Calculated properties

Q: What does r²SCAN shifted to the HSE06 gap give for SrInAsO (P63mc)?
A: The long-wavelength refractive index is 2.61, the electronic contribution to the dielectric constant is 6.81, the optical constant n at 589 nm is 2.97, the birefringence Δn at long wavelengths is 0.395, the optical anisotropy Δn (589 nm) is 0.693 and the absorption threshold for vertical transitions at α = 1 μm⁻¹ is 1.75 eV.

Task: estimate the r²SCAN shifted to the HSE06 gap result for Sm2O2Te (I4/mmm, no. 139).
Answer: long-wavelength refractive index 2.50, electronic contribution to the dielectric constant 6.24, optical constant n at 589 nm 2.67, birefringence Δn at long wavelengths 0.216, optical anisotropy Δn (589 nm) 0.311 and absorption threshold for vertical transitions at α = 1 μm⁻¹ 2.97 eV

Q: What does r²SCAN+U+rVV10 shifted to the HSE06 gap give for TlMnSnCl5 (C2/c, no. 15)?
A: The long-wavelength refractive index is 1.94, the electronic contribution to the dielectric constant is 3.76, the optical constant n at 589 nm is 2.01, the birefringence Δn at long wavelengths is 0.038, the optical anisotropy Δn (589 nm) is 0.039 and the Abbe number is 18.

Q: What does r²SCAN+rVV10 shifted to the HSE06 gap give for CsRbTl2Br4 (P2/m, no. 10)?
A: The long-wavelength refractive index is 1.86, the electronic contribution to the dielectric constant is 3.47, the optical constant n at 589 nm is 1.92, the birefringence Δn at long wavelengths is 0.017, the optical anisotropy Δn (589 nm) is 0.020 and the Abbe number is 22.